DFT results

rev-vdW-DF2 run on TiSOCl6 [P-1], at 3 GPa finished: volume = 20.8 Å³ per atom
r2SCAN meta-GGA run on MnCo2Ge [Fm-3m], +2% biaxial strain in the (111) plane finished: volume = 11.8 Å³ per atom
MACE-MPA-0 (machine-learned potential) run on rhombohedral SnCdPb3S5 [R3m] finished: volume = 25.3 Å³ per atom
HSE06 hybrid DFT run on La4RhCu3 [Pmm2] finished: volume = 25.3 Å³ per atom
HSE06+D3 run on C4F6 [R-3m], at 4.5 GPa finished: volume = 11.0 Å³ per atom
DFT (PBEsol) run on monoclinic Ir2SbAsS2 [P2_1] finished: volume = 17.2 Å³ per atom
HSE06 hybrid DFT run on monoclinic Sc4STe5 [C2/m] finished: volume = 28.1 Å³ per atom
SevenNet-l3i5 (machine-learned potential) run on trigonal In2Au3PdCa2 [P3m1], pressure: 4 GPa finished: volume = 21.5 Å³ per atom